Calculated properties

With harmonic transition-state theory on r²SCAN+rVV10//rev-vdW-DF2, we obtain for CH₃OH* dissociation into CH₃* and OH* on Cl-precovered Ru(0001) (5.9 Cl/nm²) (1.02 nm² of surface per periodic cell) (remark: the same calculation in rev-vdW-DF2 missed its lab check on clean surfaces' barriers) a log10 of the forward rate coefficient in s⁻¹ at 200 °C of -9.1, a log10 of the forward rate coefficient in s⁻¹ at 300 °C of -5.2, a log10 of the forward rate coefficient in s⁻¹ at 400 °C of -2.4, a log10 of the backward rate constant in site⁻¹ s⁻¹ at 300 °C and unit coverages of -6.1 and a log10 of the reactive sticking probability at 300 °C, assuming no blocking by the layer of -13.1.
Calculations on Au on Zr's site in monoclinic ZrO2 (P21/c) (net spin 1 μB at charge 0 and 0 μB at charge -1) with HSE (remark: one charge is never the lowest (negative U); the host also self-traps holes; such energies were too low in their lab check) yield a vertical photoionisation energy for hole release from charge state 0 of 2.60 eV.
Calculations on an ordered monolayer of the phosphonic acid C2H7O3P (R-PO(OH)2 → RPO3H* + ½ H2, R = ethyl) on unmodified gold (111) with optB88-vdW on rev-vdW-DF2 geometries (remark: this kind of calculation missed its lab check; without the herringbone reconstruction) yield a most favourable monolayer density in terms of energy per molecule (of 3.43, 3.92 and 4.58) of 4.58 molecules/nm².
Calculations on the ligand transfer F* + BBr3 → Br* + BFBr2, which hands Br to a top Al atom (originally bonded to 4 F and 2 O) on glassy AlOF (simulation cell with a 1.39 nm² cross-section parallel to the surface) with HSE06-D3(BJ)//r²SCAN+rVV10 (remark: not checked against measurements; includes a rearrangement after desorption; one site of one small amorphous model; the starting site has a lower form) yield a reaction energy of the product desorption step of -0.43 eV.
Calculations on an O atom (of a hydroxyl; neighbours Ga at 1.89 Å (which has 4 O), Zn at 2.02 Å (4 O), Zn at 2.20 Å (5 O); H at 1.007 Å; 1.01 Å from the defect) at interstitial H (charge +1; as a hydroxyl; nearest metals Ga at 2.4 Å, Zn at 2.5 Å, Zn at 2.5 Å, Ga at 2.6 Å and Ga at 2.8 Å) in amorphous Ga-Zn oxide (Ga:Zn = 5:1) (1 eV broadening, energy scale calibrated to ZnO's measured peak) with r²SCAN with a full core hole (remark: not checked against measurements; a learned potential made the glass) yield an O K-edge σ_abs at peak 1 of 3 of 0.96 Mb, a X-ray absorption cross-section σ at the 2nd of 3 O K-edge peaks of 1.36 Mb and an O K-edge NEXAFS cross section at the 3rd of 3 maxima of 1.47 Mb.
Calculations on O on As's site next to a vacancy of As in zinc-blende GaAs (F-43m) (net spin 0 μB at charge 0 and 1 μB at charge -1) with DD-r²SCAN (remark: one charge is never the lowest (negative U); the same atoms are lower as another defect; from an extrapolated curve; such barriers missed their lab check, and real ones can be far lower) yield a hole capture barrier Eb (classical, CCD, initial charge state q = -1) of 0.58 eV.
With r²SCAN-D4/SMD//B3LYP-D4 with no outer waters, we obtain for the aqueous conversion of [VO(C2H5O7P2)(OH)(H2O)2]²⁻ (distorted octahedral, doublet, ligand bound by 2 phosphoryl O, protonated at alcohol O and phosphoryl O) to [VO(C2H4O7P2)(H2O)2]²⁻ (trigonal bipyramidal, doublet, ligand bound by 2 phosphoryl O, protonated at alcohol O) (balanced by liquid water; ligand, in any protonation state: 1-hydroxyethane-1,1-diphosphonate) (remark: not checked against measurements) a standard free energy change ΔG° at 25 °C of 11.4 kJ mol⁻¹.
Calculations on the Sc_Hf-Liᵢ associate in monoclinic HfO₂ (P2₁/c) (charge +1, spin 1/2, about C1 symmetry, nucleus: O with 3 Hf at 2.04 to 2.16 Å, 2.73 Å from the atom with the most spin) with r²SCAN on HSE06 geometries (remark: the sign means little, as η is near 1) yield a ¹⁷O quadrupolar coupling constant CQ of 1.15 MHz.